Computed values

* TlKCdO2 [I4mm]: RPA@r2SCAN ΔEf -0.91 eV atom⁻¹
* NbAlCo4 [F-43m], 1 + 1 superlattice: HSE06 (remark: doubtful: it includes the strain energy of another functional's geometry) ΔEf 0.26 eV atom⁻¹
* Pt2Ge2TeSe [P2_1], 4 + 4 superlattice: r2SCAN ΔEf -0.53 eV atom⁻¹
* Ni3Si [Pm-3m]: MACE-MPA-0 (machine-learned potential) ΔEf -0.44 eV atom⁻¹; vs measured: formation enthalpy = -149 kJ/mol (298 K)
* MgZnPd6Cu4 [P-3m1], 1 + 1 superlattice: r2SCAN ΔEf -0.36 eV atom⁻¹
* AuInGeS4 [I-4]: PBEsol ΔEf -0.34 eV atom⁻¹
* InCrFBr2 [P4/mmm]: vdW-DF2 (remark: doubtful: it includes the strain energy of another functional's geometry) ΔEf -1.53 eV atom⁻¹
* Fe2CoAl2Ga2 [Cmm2], 2 + 2 superlattice: PBEsol ΔEf -0.28 eV atom⁻¹
* Ti3SnN [Cmcm]: r2SCAN+SOC (remark: doubtful: it includes the strain energy of another functional's geometry) ΔEf -1.09 eV atom⁻¹
* VCoSi2 [P4/nmm]: r2SCAN ΔEf -0.37 eV atom⁻¹
* Zr3Ta3Ir2 [R32]: WC (remark: doubtful: it includes the strain energy of another functional's geometry) ΔEf -0.41 eV atom⁻¹
* HfZrCu2SnSiP2 [P-4m2], 2 + 2 superlattice: PBEsol ΔEf -0.64 eV atom⁻¹
* Ca2Pd2In [Immm]: PBEsol ΔEf -0.70 eV atom⁻¹
* Zr4C3S [Cmmm]: revTPSS (remark: doubtful: it includes the strain energy of another functional's geometry) ΔEf -1.18 eV atom⁻¹
* TiAu2 [I4/mmm]: LDA (remark: doubtful: it includes the strain energy of another functional's geometry) ΔEf -0.49 eV atom⁻¹
* LaTaO4 [P2/c]: BLYP (remark: doubtful: it includes the strain energy of another functional's geometry) ΔEf -3.53 eV atom⁻¹
* FeCo4Pd3 [I4/mmm]: PBEsol (remark: doubtful) ΔEf 0.07 eV atom⁻¹
* TiVN2 [R-3m], 1 + 1 superlattice: RPA@r2SCAN ΔEf -1.42 eV atom⁻¹
* Hf4ZnSn [P4/nmm], 2 + 2 superlattice: LDA ΔEf -0.21 eV atom⁻¹
* TiVB2 [P2_1/c], 2 + 2 superlattice: PBEsol ΔEf -0.88 eV atom⁻¹
* Nb2WAl [P4/mmm]: HSE06 (remark: doubtful: it includes the strain energy of another functional's geometry) ΔEf -0.17 eV atom⁻¹
* NbVRu3Ge2 [R3m], 1 + 1 superlattice: PBEsol ΔEf -0.40 eV atom⁻¹
* AlGaSSe2 [Imm2], 1 + 1 superlattice: HSE06 ΔEf -0.87 eV atom⁻¹
* Au4CuIn [Cmmm]: LDA (remark: doubtful: it includes the strain energy of another functional's geometry) ΔEf -0.04 eV atom⁻¹
* AlInSe2 [P4/mmm], 1 + 1 superlattice: rSCAN ΔEf -0.44 eV atom⁻¹
* NbZnCd2 [P4/mmm]: r2SCAN (remark: doubtful: it includes the strain energy of another functional's geometry) ΔEf 0.07 eV atom⁻¹
* Nb6CoRh [Pm-3], 1 + 1 superlattice: r2SCAN ΔEf -0.16 eV atom⁻¹
* CrRuFeGa [F-43m]: r2SCAN (remark: doubtful) ΔEf 0.03 eV atom⁻¹
* Cu4Ge2Se3S3 [Pmm2], 1 + 1 superlattice: PBEsol ΔEf -0.29 eV atom⁻¹
* Hf2Zr2C [P4/mmm], 3 + 3 superlattice: BEEF-vdW ΔEf -0.27 eV atom⁻¹
* NaAlTe2 [P-3m1]: HSE06 (remark: doubtful: it includes the strain energy of another functional's geometry) ΔEf -0.74 eV atom⁻¹
* MoWB4 [R-3m], 2 + 2 superlattice: SevenNet-l3i5 (machine-learned potential) ΔEf -0.40 eV atom⁻¹